Calculated properties

Rh on Sn's site in alpha-SnO (P4/nmm) (in the growth that favours it most, with chemical potentials relative to the elements of -1.33 eV for Rh and 0 eV for Sn) was studied in r2SCAN+rVV10 with HSE06 band edges (remark: an unsure finite-size correction; not checked against measurements), where its defect formation energy at the valence band maximum (q = 0) equals 4.20 eV, its defect formation energy at the valence band maximum (q = -1) equals 4.39 eV and its formation energy (E_F = E_g/2) equals 4.20 eV.
The H_i–B_Si center in β-Si3N4 (lowest-energy configuration for each charge state) was studied in HSE06 hybrid DFT (remark: the pair may not be bound; it may have changed its form; not checked against measurements), where its (0/-2) charge transition level above the VBM at -2% biaxial strain in the (001) plane equals 4.236 eV and its (0/-2) charge transition level above the VBM at +2% biaxial strain in the (001) plane equals 4.087 eV.
Within ωB97M-V//ωB97X-D3(BJ), the gas-phase dissociative ionization e⁻ + Y(SH)2 → Y(SH) + SH⁺ + 2 e⁻ (remark: not checked against measurements) is found to have a 0 K thermochemical threshold energy of 13.91 eV.
Within r2SCAN+rVV10, an unsupported (001) nanosheet comprising 6 cationic layers of orthorhombic Pca21-HfO2 (polarization along c, 1 Cl⁻ adsorbed on the positive surface and 1 H⁺ on the negative surface per 26 Å² cell) (remark: not checked against measurements; sensitive to the arrangement of H; the k-mesh can miss a band edge) is found to have an ionisation energy E_I on the P+ side of 6.80 eV, an IP on the negative side of the polarization of 6.40 eV, an electron affinity E_vac − E_C on the side with positive bound polarization charge of 3.08 eV, an electron affinity (EA) on the face with negative polarisation charge of 2.68 eV and a computed electronic band gap (counting any surface states) of 3.72 eV.